{"formula": "Mg2Be3Si", "sg": "P63/mmc", "xc": "r2SCAN", "shear modulus [GPa]": 52, "modulus of elasticity in tension [GPa]": 129}